Calculated properties

DFT-LDA predicts that B3V3N8 (Pm, no. 6) (remark: doubtful: the gap is so narrow that the bands may be inverted) has an electron effective mass m* of 1.02 m_0.
SevenNet-l3i5 (machine-learned potential) gives ordered Mg0.25Hg0.75O (Pm, no. 6) (remark: without LO-TO splitting) a top zone-centre optical mode of 469 cm-1.
r²SCAN+rVV10 predicts that ordered Ta1.6Nb0.4C (C2/m, no. 12) has a calculated energy gap of 0.00 eV.
DFT-LDA predicts that α-KHF2 (I4/mcm, no. 140) (ε = +1.5% along [110], all other strain components zero) has a calculated energy gap of 6.79 eV.
DFT (PBE) predicts that rock-salt TiN (Fm-3m) (remark: without LO-TO splitting) has a top zone-centre optical mode of 506 cm-1.
HSE06 hybrid DFT predicts that PbCdSSe (P63mc, no. 186) (ε = -2.25% along [0001], all other strain components zero) has a calculated energy gap of 1.85 eV.
DFT (PBEsol) gives NaCrO2 (C2/m, no. 12) (external pressure of 4 GPa) a lattice parameter a of 4.992 angstrom, a b lattice parameter of 2.959 angstrom, a lattice parameter c of 5.536 angstrom, a density of 4.574 g/cm^3, an average nearest-neighbor distance of 2.067 angstrom and a shortest O–X distance (X in the first shell) of 1.991 angstrom.
DFT (PBE) predicts that Sc4InAlN6 (C2/m, no. 12) (-2% strain applied along the [001] axis) (remark: without LO-TO splitting) has a top zone-centre optical mode of 677 cm-1.
r²SCAN+D3(BJ) predicts that Mo2S3Se (P-3m1) has a formation energy per atom of -0.97 eV atom⁻¹.
PBE+U predicts that Sr2NiSi2O7 (P-421m, no. 113) has a formation energy per atom of -2.96 eV atom⁻¹.
DFT (PBEsol) predicts that RuCoSi4 (R-3m, no. 166) has a formation energy per atom of -0.45 eV atom⁻¹.
GW (G0W0@PBE) gives CdI2-type HfS2 a calculated energy gap of 1.72 eV. In experiments on it, the band gap is 2.0 eV (indirect).
MACE-MPA-0 (machine-learned potential) gives RhCo3Pt (R3m, no. 160) (biaxially strained by +1.6% in the (0001) plane, cell otherwise fixed) an energy relative to the unstrained structure of 10.69 meV per atom and a ⟨σ∥⟩ (tension positive) of 7.904 GPa.
DFT (PBEsol) gives Bi2FeAlO6 (R-3) (-1% biaxial strain in the (0001) plane) a magnetic moment of 0.50 μB per atom.
PET-OMat-S (machine-learned potential) predicts that CoPd2Au2Cu (Pm, no. 6) (biaxially strained by +2% in the (001) plane, cell otherwise fixed) has an energy relative to the unstrained structure of 11.36 meV per atom and a ⟨σ∥⟩ (tension positive) of 5.659 GPa.
MACE-MPA-0 (machine-learned potential) predicts that ordered In0.5Al1.5O3 (R3, no. 146) has a modulus of rigidity (Hill average) of 109.0 GPa, a modulus of elasticity (Hill average) of 277.2 GPa, an elastic constant C11 of 382.7 GPa, an elastic constant C12 of 153.5 GPa, an elastic constant C13 of 105.4 GPa and an elastic constant C33 of 338.7 GPa.
DFT-LDA predicts that fluorite-type NiSi2 (remark: without LO-TO splitting) has a top zone-centre optical mode of 335 cm-1.
DFT (PBEsol) gives Nb2AlC MAX phase (P63/mmc) (+1.6% biaxial strain in the (11-20) plane, other dimensions held) a density of states within about 0.2 eV of the Fermi energy of 0.415 states/eV per atom, an energy relative to the unstrained structure of 9.647 meV per atom and a ⟨σ∥⟩ (tension positive) of 6.545 GPa.
HSE06@PBE predicts that TaNbO5 (Pm) (at 4.5 GPa) has a calculated energy gap of 3.80 eV.
DFT (PBEsol) gives ZrTaC2 (R-3m, no. 166) a mean atomic volume of 11.8 Å³ per atom.
r²SCAN+D3(BJ) gives WZrS3Se (P3m1, no. 156) (under biaxial strain of +2.4% in the (0001) plane) a mean atomic volume of 21.5 Å³ per atom.
MACE-MPA-0 (machine-learned potential) gives MgMn6Sn6 (P6/mmm, no. 191) (under biaxial strain of -0.5% in the (0001) plane) an energy relative to the unstrained structure of 0.464 meV per atom and a ⟨σ∥⟩ (tension positive) of -0.834 GPa.
PET-OMat-S (machine-learned potential) gives ZrNb5 (P2/m, no. 10) a mean atomic volume of 19.0 Å³ per atom.
RPBE predicts that YPbPS (P4/mmm, no. 123) (under biaxial strain of -4.5% in the (001) plane) has a lowest Γ-point phonon frequency excluding acoustic modes (imaginary reported as negative) of 64.51 cm-1.
r2SCAN meta-GGA predicts that Cs2NaYCl6 (Fm-3m) (at 0.5 GPa) has a lattice parameter a of 10.65 angstrom, a density of 3.246 g/cm^3, an average nearest-neighbor distance of 2.857 angstrom, a shortest Y–X distance (X in the first shell) of 2.618 angstrom, a longest center-to-vertex distance in the Y coordination polyhedron of 2.618 angstrom and a dilatation ΔV/V of -2.080 %. In the lab, Cs2NaYCl6 (elpasolite (cubic K2NaAlF6 type), Fm-3m) at ambient pressure shows a = 10.732 Å (powder X-ray diffraction).
DFT (PBEsol) gives ZrNiGeSi (Pmn21) a density of states within about 0.2 eV of the Fermi energy of 0.294 states/eV per atom.
PBE0 gives ScYO3 (R3c, no. 161) (-2.25% strain applied along the [0001] axis) a calculated energy gap of 6.74 eV. Experiment gives ScYO3 (phase not stated) a band gap of 5.8 eV (film, co-sputtered on Ge).
DFT-LDA gives ordered CdSiS1.5Te1.5 (C2/m, no. 12) a mean atomic volume of 22.7 Å³ per atom.
r2SCAN meta-GGA predicts that In5GaSb6 (C2/m) (+2.4% shear strain between [010] and [001]) has a calculated energy gap of 0.00 eV.
PBE+U gives Tl2FeF4 (P4122, no. 91) a largest local spin magnetic moment μ_spin of 3.780 μB.
GFN1-xTB (tight binding) predicts that ZrPt2Se6 (P-3m1, no. 164) (biaxially strained by +2.4% in the (0001) plane, cell otherwise fixed) (remark: doubtful: it relaxed to a cell whose proportions differ from the given one's by over 8%) has a density of states within about 0.2 eV of the Fermi energy of 0.772 states/eV per atom, an energy relative to the unstrained structure of 11.62 meV per atom and a ⟨σ∥⟩ (tension positive) of 3.582 GPa.
DFT (PBEsol) gives GeSi2O6 (C2, no. 5) (-0.8% strain applied along the [001] axis) a lattice parameter a of 8.681 angstrom, a b lattice parameter of 4.926 angstrom, a lattice parameter c of 5.478 angstrom, a density of 3.187 g/cm^3, an average nearest-neighbor distance of 1.649 angstrom and a shortest Si–X distance (X in the first shell) of 1.632 angstrom.